Simulation summary

r2SCAN+rVV10 gives monoclinic TcZnHg$_7$Mg$_7$Se$_8$S$_8$ in Pm, #6 an atomic volume of 25 Å³ per atom.

r2SCAN+D4 predicts that V<sub>6</sub>MoSe<sub>14</sub> in #8 has an atomic volume of 21 Å³ per atom.

r²SCAN gives the (0001) facet of Sc<sub>4</sub>Sb<sub>2</sub>N<sub>3</sub> in #164 a vacuum work function of 5.0 eV.

r²SCAN gives the (301) surface of SiS2 in I41/acd (remark: may be polar) a surface energy of 0.6 J/m².